Calculated properties

At the HSE06 on r2SCAN geometries level, a Ga atom (bonded to 4 O; 3.70 Å from the defect) at interstitial H (charge -1; as H on metal; nearest metals Zn at 1.6 Å, Zn at 1.7 Å, Zn at 2.5 Å, Zn at 3.0 Å and Ga at 3.0 Å) in amorphous Ga-Zn oxide (Ga:Zn = 1:5) (remark: such values missed their lab check; a learned potential made the glass; usually not the lowest form at this charge; includes a lasting rearrangement of the glass) shows a ⁷¹Ga quadrupole coupling constant (C_Q) of -13.2 MHz.

According to RPBE ΔSCF on r2SCAN+rVV10 geometries, a surface Ta atom (bonded to H and 5 N; 0.7 Å below the adsorbate-free surface's top heavy atom; one of 2 alike) beside intact adsorbed SiH2(NEt2)2 on clean (100) facet of the cubic polymorph of TaN (distorted structure) (coverage 0.65 per nm²) (remark: its lab check passed, but had no case like this; the thin slab distorts; the surface is metastable, as it has a lower form; the slab is probably too thin, so it may be 0.4 eV off) has a XPS chemical shift of Ta 4f7/2 from the substrate component of -0.32 eV.

At the r2SCAN on r2SCAN+rVV10 geometries level, intact adsorbed EtSH on bare Pt(111) surface (coverage 0.94 per nm²) shows a work function of the adsorbate-covered surface of 4.62 eV.

According to rev-vdW-DF2, Al(Me-amd)(CH3) adsorbed on Al-terminated Ni2Al3(10-11) (Me-amd: N,N'-dimethylacetamidinate) has a r(C–C) within the adsorbate of 1.52 angstrom.

According to ωB97M-V//r2SCAN+rVV10, the ligand transfer F* + SiH4 → H* + SiH3F, which hands H to a top Zn atom (originally bonded to 4 F and 1 O) on fluorinated (10-10)-oriented wurtzite ZnO, fluorine areal density 11.9×10¹⁴ cm⁻² (1.34 nm² cell) (remark: r2SCAN+rVV10 missed its lab check on barriers; the surface is metastable, as it has a lower form) has an activation energy from the adsorbed state of 0.72 eV, an energy of the transition state relative to the isolated reactants of 0.40 eV, an ETS − E_products(ads) of 0.88 eV and an overall energy barrier, desorption included (largest energy rise from any state to any later state) of 0.72 eV.

According to LAK on r2SCAN geometries, an O vacancy holding one H (charge 0; as H on metal; the missing O was bonded to 1 In, 1 Ga and 1 Zn; nearest metals Ga at 1.9 Å, Zn at 2.0 Å, In at 2.1 Å, In at 3.2 Å and In at 3.2 Å) in amorphous oxide with a metal composition of In:Ga:Zn = 2:3:1 (remark: not checked against measurements; a learned potential made the glass; it may ionize in a larger cell; this form is never the stable one in HSE06) has a standard deviation of the full EPR spectrum due to In, Ga and H hyperfine splittings of 851.6 mT, a standard deviation of the full EPR spectrum due to In, Ga and H hyperfine splittings excluding the largest-contributing nucleus of 18.1 mT and an effective fraction of the ~170-atom cell over which the spin is delocalised (participation ratio) of 0.024.

According to LC-ωPBE-D3(BJ)/SMD//B3LYP-D4 with no outer waters, the aqueous equilibrium [Cr(C3H4N2)(H2O)5]³⁺ + C3H4N2 ⇌ [Cr(C3H4N2)2(H2O)4]³⁺ + H2O (ligand, in any protonation state: imidazole) (remark: the same calculation in ωB97M-V/SMD missed its lab check; the method's mean absolute error on like measurements is 10.4 log units) has a log K for binding at 25 °C of 8.5.

At the HSE06 ΔSCF on r2SCAN+rVV10 geometries level, an N atom (in C2H6N; bonded to 2 C, and to Si of the surface) of reacted Zr(NMe2)4 (split into C6H18FN3Zr (with F from the slab, on O and Si) and C2H6N (on Si)) on α-cristobalite-type SiO2(101) with a surface fluorine concentration of 4.9 × 10¹⁸ atoms m⁻² (coverage 0.61 per nm²) (remark: its lab check passed, but had no case like this; other products may be lower) shows a N 1s BE (vs. E_vac of the adsorbate-free surface, one-point calibration to experiment) of 405.23 eV.

At the RPBE on rescaled r2SCAN geometries level, interstitial Br diffusion in Mo3Si (trimolybdenum silicide) (Pm-3n) (remark: not checked against measurements; the small cell strains the interstitial, raising its energy; the small cell strains the saddle, raising its energy) shows an Em (3D diffusion, without ZPE) of 0.11 eV and an energy barrier to diffusion in 3D with zero-point vibrational energy from r2SCAN of 0.10 eV.

At the r2SCAN+rVV10 level, polar orthorhombic (Pca21) HfO2 with Sc on 6.25% of the cation sites and compensating vacancies on 1.56% of the O sites ((111) film at -1% biaxial strain, one quasi-random Hf30Sc2O63 cell, uniform polarization reversal with the polar and spacer layers swapping roles) (remark: this method missed its lab check; real films switch at far lower fields) shows an intrinsic coercive field for forward switching, from the steepest slope of the energy path of 15.9 MV/cm and an Ec,int from the path's maximum slope, backward direction of 14.3 MV/cm.

At the DLPNO-CCSD(T)/CBS//B3LYP-D4 plus ωB97M-V/SMD solvation level, Si(OH)3-OH(aq) hydrolysis via Si–O scission (2 further explicit waters, in pure water, associative path) (remark: this method missed its lab check) shows a Gibbs free energy of association of the separated reactants into the reactant complex at 25 °C of 17.0 kJ mol⁻¹, a ΔG of the adduct intermediate with respect to the separate reactants at 25 °C of 107.2 kJ mol⁻¹ and a Gibbs free energy of the product complex relative to the separated reactants at 25 °C of 13.2 kJ mol⁻¹.

According to harmonic transition-state theory on rev-vdW-DF2, the reaction Al(CH3CH(CH2)CH3)2F* → Al(CH3CH(CH2)CH3)F* + CH3CH(CH2)CH3* on Al-terminated D023-ZrAl3(110) (remark: this method missed its lab check on barriers) has a log10 of the forward rate constant in s⁻¹ at 200 °C of 12.3, a log10 of the forward rate constant in s⁻¹ at 300 °C of 12.3, a log10 of the forward rate constant in s⁻¹ at 400 °C of 12.4, a log10 of the reverse reaction rate per site in s⁻¹ at unit coverages and 300 °C of 10.3 and a log10 of the probability of reaction per surface impingement from the gas at 300 °C of 0.0.

According to DFT-HSE06, oxygen vacancy near the a-La2O3/a-SiO2 interface (4.0 Å into the amorphous La2O3 from interface 2, at a site bonded to 4 La) (remark: one site in one model; the glass itself may hold the carrier; the defect moves or rebonds away from this site; not converged with the cell's size; a lower structure may be missing; this method missed its lab check) has a thermodynamic charge-state transition energy (+2/0) measured from the valence band top of amorphous La2O3 of 4.28 eV, a trap level (+2/0) below EC of a-La2O3 of 0.44 eV, a thermodynamic charge-state transition energy (+2/0) measured from the valence band top of amorphous SiO2 of 6.38 eV and a trap level (+2/0) below EC of a-SiO2 of 1.09 eV.

According to PBEsol on r2SCAN geometries, the recoil ejection of HfF from the surface of initially bare monoclinic HfO2(-111), then modified (O replaced by 2 F: 0.8 per nm²) (kick along the outward normal to the group HfF as a whole with ligands that it shared with its neighbours, which has 6 Hf-O and 2 F-Hf bonds to the surface and whose Hf lies 1.59 Å below the highest atom, 1.31 nm² cell at 0 K) (remark: not checked against measurements) has an energy required to fully detach neutral HfF without re-optimisation of either fragment of 19.72 eV.

According to HISS, a •N≡Ga3 dangling bond with an added F, near the interface of SiO2 on polar-face GaN (1.1 Å into the GaN from interface 2, the N face, (000-1), of GaN against SiO2) (remark: one site in one model; the site was built around H, so may be tight; a lower structure may be missing; not checked against measurements) has an energy released on binding a free F atom, with the defect in charge state 0 both before and after of 1.88 eV and an energy released on binding a free F atom with the Fermi level in the middle of the GaN band gap of 1.88 eV.

At the DFT (LDA) level, a CuInP2S6-type monolayer of CuGaP2Se6 (uniform polarization reversal at fixed lattice) (remark: not checked against measurements) shows an Eb for polarization reversal of 22.13 meV per 10-atom cell.

At the r2SCAN + transition-state theory level, O-vacancy defect in an a-In-Zn-O film composition of In:Zn = 1:2 (atomic) (156-atom sample no. 5) (remark: a learned potential made the glass; not checked against measurements; corrected for the glass's own relaxation) shows a log10 D_eff [cm²/s] (T = 200 °C, EF = CBM, trapping at q = 0) of -13.8 and a log10 D_eff [cm²/s] (T = 400 °C, EF = CBM, trapping at q = 0) of -9.9.

At the r2SCAN+rVV10 level, monoclinic ZrO2, space group P21/c, with Ga on 9.38% and V on 9.38% of cation sites (stress-free, one quasi-random Zr26Ga3V3O64 cell) (remark: not checked against measurements) shows a bulk modulus (Voigt–Reuss–Hill average) of 189 GPa and a VRH shear modulus of 77 GPa.

According to DFT-r2SCAN, Na on Ti's site in RuTi (Pm-3m) (rich limits set by the pure elements or spontaneous vacancies, ignoring other compounds) (remark: not checked against measurements; may not be converged with the cell's size) has a solution energy of Na under Ru-rich conditions, relative to bulk Na of 1.86 eV and a solution energy of Na under Ti-rich conditions, relative to bulk Na of 3.56 eV.

At the DD-PBE0 on HSE06 geometries level, a substitutional Mo impurity at the Si site in 4H-silicon carbide (4H polytype, charge 0, spin 1, on the quasi-cubic site of Si, about C3v symmetry, nucleus: Si with 4 C at 1.87 to 1.90 Å, 3.04 Å from the atom with the most spin, mean of 3 alike) shows a local spin population from Voronoi analysis of 0.018 electrons.

According to DFT-r2SCAN, ZrN (Fm-3m) (under a constant hydrostatic tension of 2 GPa, in tension along [111], other stresses relaxed, stress and strain counted from the hydrostatic state) has a true tensile stress at 1% strain of 3.24 GPa, a true tensile stress at 2.5% strain of 8.11 GPa, a true tensile stress at 5% strain of 16.1 GPa, a true tensile stress at 7.5% strain of 24.0 GPa, a true tensile stress at 10% strain of 31.8 GPa and a true tensile stress at 12.5% strain of 39.4 GPa.

According to ωB97M-V/C-PCM//B3LYP-D4, the reaction of OH⁻(aq) with the low-k SiOCH model cluster Si(OH)3-CH3 that cleaves the Si–C bond (6 further explicit waters, etchant at 1 mol/L, associative path) (remark: this method missed its lab check) has a Gibbs free energy of association of the separated reactants into the reactant complex at 25 °C of -12.6 kJ mol⁻¹, a G(TS1) − G(separated reactants) for Si–O bond formation with H transfer at 25 °C of 52.5 kJ mol⁻¹, a ΔG of the adduct intermediate with respect to the separate reactants at 25 °C of 31.3 kJ mol⁻¹, a free energy of the second transition state (Si–C bond breaking and hydrogen transfer) relative to the isolated reactants at 25 °C of 121.1 kJ mol⁻¹ and a Gibbs free energy of the product complex relative to the separated reactants at 25 °C of -103.6 kJ mol⁻¹.

At the r2SCAN with a full core hole level, an O atom (neighbours Zn at 1.91 Å (which has 4 O), Zn at 1.93 Å (4 O), In at 2.06 Å (5 O)) in amorphous oxide with a metal composition of In:Ga:Zn = 1:1:2 (defect-free, quenched sample 7, 1 eV broadening, energy scale calibrated to ZnO's measured peak) (remark: not checked against measurements; a learned potential made the glass) shows a X-ray absorption cross-section σ at O K-edge peak 1 of 4 of 1.01 Mb, an O K-edge XAS peak cross-section (peak 2 of 4) of 0.61 Mb, a peak absorption cross section σ_peak at the oxygen K edge (3rd peak out of 4) of 0.49 Mb and a σ_abs at the 4th of 4 O K-edge maxima of 0.53 Mb.

At the DD-PBE0 on HSE06 geometries level, Cl on O's site next to Ga on Al's site in alpha-Al2O3 (R-3c) (charge 0, spin 1/2, about C1 symmetry, nucleus: O with 3 Al at 1.81 to 1.91 Å, 2.47 Å from the atom with the most spin) (remark: this charge is never the stable one) shows an a_iso(¹⁷O) of -17.3 MHz, a uniaxial hyperfine constant b of the oxygen-17 nucleus (A∥ = a + 2b) of -3.05 MHz and a local spin population from Voronoi analysis of 0.023 electrons.

At the DFT-r2SCAN level, an O atom (bonded to 2 In, 1 Ga and 1 Zn; 3.24 Å from the defect) at an O vacancy holding one H (charge -1; as H on metal; the missing O was bonded to 2 Ga and 1 Zn; nearest metals Ga at 1.4 Å, Zn at 1.9 Å, Ga at 2.3 Å, Ga at 3.0 Å and Zn at 3.4 Å) in amorphous form of InGaZnO4 (remark: not checked against measurements; a learned potential made the glass; it may ionize in a larger cell; metals trap two of the electrons, and in HSE06 such forms are almost never as stable as charge +1; without the cell's charged background, about 0.2 eV higher per unit of positive charge; with the core hole its sign may differ) shows an initial-state O 1s binding energy relative to the average for oxygen in the defect-free film of 0.05 eV and a change in the atom's initial-state O 1s binding energy on introducing the defect of -0.32 eV.

According to RPBE, CdTe (cadmium telluride) (F-43m) (in shear on (111) along [-1-12], other stresses relaxed) has a shear stress based on instantaneous area at a shear strain γ of 21% of 2.47 GPa and a shear stress based on instantaneous area at a shear strain γ of 24.5% of 2.86 GPa.

According to RPBE//rev-vdW-DF2, the reaction Al(C2H5)3* → Al(C2H5)2* + C2H5* on Al-terminated RuAl(100) precovered with 1.9 chd per nm² (1.61 nm² cell, chd: 1,3-cyclohexadiene) (remark: the barrier may be too high, as the path starts above the reactants' lowest state; the reactant is unbound in this method, so this means little) has an Ea from the adsorbed reactant of 0.62 eV.

At the DFT-HSE06 level, a substitutional Ni impurity at the La site in hexagonal lanthana (P-3m1) (net spin 6 μB at charge +3 and 5 μB at charge +2) (remark: the same atoms are lower as another defect; the spin is unsure; the host itself traps this carrier about as well) shows a (3+/2+) triple donor level above the valence band of 0.50 eV and a (3+/2+) triple donor level below the conduction band of 4.74 eV.

At the DFT-PBEsol level, Si diffusion along the (21-31) twin boundary in hcp Ru (remark: the same calculation in r2SCAN missed its lab check) shows a solute segregation energy from the preferred site in bulk ruthenium (negative for binding) of -1.16 eV.

According to rev-vdW-DF2, the reaction Mo(CH2CHCH2)Cp(CO)2* → MoCp(CO)2* + CH2CHCH2* on Mo(321) precovered with 1.8 CH2CHCH2 per nm² (1.67 nm² cell) (remark: the barrier may be far too high, as the path may not begin at the reactant's lowest pose; the layer rearranges into a higher form than its reference, and a lower one may exist; the search may have missed a lower arrangement of the layer; the saddle is mainly another motion than the bond's breaking) has a r(Mo···C) of the scissile bond in the transition structure of 2.49 angstrom, a rigid-slab imaginary frequency at the first-order saddle point, given as a positive number of 95 1/cm, a net adsorbate charge at the transition state from Bader analysis of -2.58 e and a zero-point energy correction to the forward activation energy of 0.12 eV.

At the DFT-r2SCAN level, an O atom (bonded to 3 In and 1 Zn; 3.87 Å from the defect) at an O vacancy (charge 0; the missing O was bonded to 2 In and 2 Zn; nearest metals In at 1.6 Å, In at 1.8 Å, Zn at 2.3 Å, Zn at 2.5 Å and Zn at 3.2 Å) in amorphous In-Ga-Zn oxide (In:Ga:Zn = 3:1:1) (remark: such values missed their lab check; a learned potential made the glass; includes a lasting rearrangement of the glass) shows a NQCC C_Q for ¹⁷O of 1.78 MHz and an electric field gradient asymmetry parameter of 0.06.

According to r2SCAN+rVV10 with HSE06 band edges, La on Sb's site in stibnite Sb2S3 (Pnma) (on the 4c site with 6 S neighbours at a mean 2.84 Å, with the pure elements as reservoirs) (remark: a lower state may be missing; not checked against measurements) has a defect formation energy with EF halfway between the VBM and CBM of -5.33 eV and a preferred defect charge q with the electron chemical potential at mid-gap of 0.00 e.